First-principles data

half-Heusler ZrIrAs by HSE06 => calculated band gap Eg 1.1 eV
Ti2Co3Ga (R-3m) by HSE06 => N(E) within ~0.2 eV of EF 0.553 states/eV per atom
RhSeSO8 (Cm), under 2 GPa by rev-vdW-DF2 => max. atomic spin moment ms 0.526 μB
CdPbF6 (R-3) by PBEsol => E_form -1.9 eV per atom
Mg2Cd2HgTe5 (Cm) by r2SCAN => unit-cell parameter a 15.26 Å, cell length b 4.624 Å, unit-cell edge length c 11.30 Å, crystal density 5.326 g/cm3, mean nearest-neighbour (NN) spacing 2.809 Å, β angle of the conventional unit cell 119.5 degrees
Hf3Zr3PtSb2 (P-62m) by HSE06 => N(E) within ~0.2 eV of EF 0.434 states/eV per atom
CuCoVO4 (Cmcm) by r2SCAN => max. atomic spin moment ms 2.660 μB
Ba2BiO3F (P4/nmm) by PBEsol => mean atomic volume 20 Å³/atom
Mg4ZnS4Se (P1) by HSE06 => mean atomic volume 23 Å³/atom
RbZn2Cl5 (C2) by SOGGA => E_form -1.4 eV per atom
W5MoN6 (P3m1), -2% biaxial strain parallel to (0001) by HSE06 => N(E) within ~0.4 eV of EF 0.533 states/eV per atom
L12 Au3Cu, -2% biaxial strain parallel to (111) by r2SCAN => half-trace of the in-plane stress tensor (compression negative) -4.015 GPa
CrMnPt4Al2 (P4/mmm) by PBEsol+DMFT (remark: not the ground state) => largest persistent d-electron local moment in the paramagnet 3.817 μB, largest instantaneous d-electron local moment 3.985 μB
BaAu2AlSn (P4/nmm), under 1.5 GPa by r2SCAN => unit-cell parameter a 4.758 Å, unit-cell edge length c 10.61 Å, crystal density 9.364 g/cm3, mean nearest-neighbour (NN) spacing 2.823 Å, shortest Au–X distance (X in the first shell) 2.540 Å, maximum distance from Au to its first-shell neighbors 2.913 Å
Pb4SnSe5 (R-3m), under 4.5 GPa by HSE06 => mean atomic volume 27 Å³/atom
Ba3Mg6Pt3Ag2Au (Fmm2), +1.5% biaxial strain in the (010) plane by r²SCAN+SOC (remark: doubtful: the average over energy may be far from the value at the Fermi level itself, and can even change the other way) => N(E) within ~0.4 eV of EF 0.420 states/eV per atom